DFT results

vdW-DF-cx run on NaLiTaNbO₆ (space group R3) (remark: doubtful: it includes the strain energy of another functional's geometry) finished: excess enthalpy over a mechanical mixture of R3 Li₂TaNbO₆ and R3 Na₂TaNbO₆ = 19.48 meV atom⁻¹